Compound  System  Method  Remark  Energy of the proposed path's top relative to the gas-phase reactant [eV]
reaction Ru(cymene)(chd)* → Ru(cyclo[CH2CHCHCHCHCH])(cymene)* + H* on Ru(10-15) precovered with 11.8 H per nm²  1.69 nm² cell, chd: 1,3-cyclohexadiene, cymene: p-cymene  rev-vdW-DF2  this method missed its lab check on clean surfaces' barriers; no saddle, as the path falls straight to the products  -3.42